Simulation summary

r2SCAN+SOC predicts that Zr2InN (R-3m, No. 166) has a ΔEf of -1.2 eV per atom.
GFN1-xTB (tight binding) gives SiGe9 (I-4m2, No. 119) (+0.8% uniaxial deformation along [110]) a lowest zone-center optical phonon frequency (negative if imaginary) of 50.11 1/cm.
DFT (LDA) gives TiFeIrZn (F-43m, No. 216) a magnetization M of 0.2 μB/atom.
DFT (r2SCAN) predicts that Rb2BaPtO4 (I-4m2, No. 119) (remark: without LO-TO splitting) has a highest-frequency Γ mode without LO–TO splitting of 697 1/cm.
PET-OMat-S (machine-learned potential) gives Ca2Au3Ga (Pmm2, No. 25) a ΔEf of -0.7 eV per atom.
WC predicts that AlPS2Se2 (C2, No. 5) has a V/N of 24 Å^3/atom.
DFT (PBEsol) gives MgZnHg2S4 (I-42m, No. 121) a V/N of 23 Å^3/atom.
DFT (PBEsol) gives chalcopyrite copper aluminum ditelluride (ε_biax = -0.8% in the (001) plane) (remark: without LO-TO splitting) a highest-frequency Γ mode without LO–TO splitting of 320 1/cm.
AM05 gives sodium niobate (NaNbO3) (P4mm, No. 99) a computed energy band gap of 1.7 eV. In the lab, NaNbO3 (Pbcm) shows a band gap of 3.48 eV.
HSEsol gives chalcopyrite zinc germanium arsenide a computed energy band gap of 1.1 eV. In the lab, it shows a band gap of 1.15 eV.
DFT (PBEsol) predicts that BeAl2Te3Se (P1, No. 1) has an electron band mass of 0.37 mₑ.
hybrid DFT (HSE06) predicts that niobium (Nb) (Fddd, No. 70) (at 6 GPa) has an average DOS within approximately ±0.2 eV of the Fermi level of 0.870 states/eV per atom and a mean Fermi velocity ⟨vF⟩ of 6.604 10⁵ m/s.